- In for Si in plane 1 (site 1, with 1 Ti and 4 Si as neighbours) at a contact of amorphous Ti0.50Si0.50 on Si, sample 10: r²SCAN (VASP, relaxed) segregation energy E_seg from the bulk -0.831 eV, change in electron Schottky barrier height 0.0693 eV, added volume ΔV from the dopant 8.88 Å³
- P-for-Si substitution in layer 1 of wide a-Ti0.50Si0.50/Si interface sample 4 (site 6, NN: 4 Ti + 3 Si): PET-MAD (a learned potential, unrelaxed) segregation energy E_seg from the bulk -0.431 eV
- in-film C-on-Si substitution with 4 Ti and 3 Si neighbours at the a-Ti0.50Si0.50-on-Si contact (site 10, wide sample 10): r²SCAN (VASP, relaxed) segregation energy E_seg from the bulk 1.28 eV, change in electron Schottky barrier height 0.0302 eV, added volume ΔV from the dopant -6.93 Å³
- sample 11 of the Si/amorphous Ti0.50Si0.50 junction with Si replaced by As at site 7 of the film (neighbour shell of 5 Ti and 3 Si): HSE06 + spin-orbit coupling segregation energy E_seg from the bulk -0.586 eV, change in electron Schottky barrier height -0.00994 eV
- S substituting for Si in atomic plane 1 of the interface between amorphous Ti0.50(Si,Ge)0.50 and Si0.5Ge0.5 (site 1, coordinated by 2 Ge and 2 Si, sample 11): HSE06 + spin-orbit coupling segregation energy E_seg from the bulk -1.58 eV, change in electron Schottky barrier height -0.110 eV
- phosphorus impurity occupying silicon site 4, surrounded by 6 Ni, in an amorphous Ni0.50Si0.50 contact layer on silicon (sample 2): r²SCAN (VASP, relaxed, force limit: 0.01) segregation energy E_seg from the bulk -0.358 eV, change in electron Schottky barrier height -0.0792 eV, added volume ΔV from the dopant 2.20 Å³
- Ga substituting for Si in atomic plane 2 of the interface between amorphous Ti0.62(Si,Ge)0.38 and Si0.5Ge0.5 (site 1, coordinated by 1 Ge and 3 Si, sample 3): r²SCAN (VASP, relaxed, force limit: 0.01) segregation energy E_seg from the bulk -0.302 eV, change in electron Schottky barrier height 0.107 eV, added volume ΔV from the dopant 0.534 Å³
- Sn at film void site 1 (neighbors Ti ×2, Si ×6) in a-Ti0.50Si0.50/Si contact stack sample #8: r²SCAN (VASP, relaxed, spin orbit: False) segregation energy E_seg from the bulk -0.415 eV, change in electron Schottky barrier height -0.0212 eV, added volume ΔV from the dopant 11.6 Å³
- carbon incorporated on the silicon site surrounded by 1 Ti, 1 Ge and 3 Si (plane 1, site 1) in sample 17 of Si0.5Ge0.5 contacted with amorphous Ti0.50(Si,Ge)0.50: HSE06 + spin-orbit coupling segregation energy E_seg from the bulk -0.633 eV, change in electron Schottky barrier height 0.236 eV
- Se replacing Ge in layer 1 at an amorphous Ti0.50(Si,Ge)0.50 contact to Si0.5Ge0.5 (sample 2, site 3, nearest neighbours: 3 Ti, 2 Ge, 1 Si): PET-MAD (a learned potential, unrelaxed) segregation energy E_seg from the bulk -1.29 eV
- aluminum impurity occupying silicon site 1 in plane 4, surrounded by 4 Si, at an amorphous Mo0.33Si0.67 contact on silicon (sample 1): r²SCAN (VASP, relaxed) segregation energy E_seg from the bulk -0.406 eV, change in electron Schottky barrier height 0.594 eV, added volume ΔV from the dopant 1.62 Å³
- boron replacing silicon at site 2 (surrounded by 1 Ti and 4 Si) in atomic plane 1 of sample 3 of an amorphous Ti0.33Si0.67 contact on silicon: PET-MAD (a learned potential, unrelaxed) segregation energy E_seg from the bulk -0.179 eV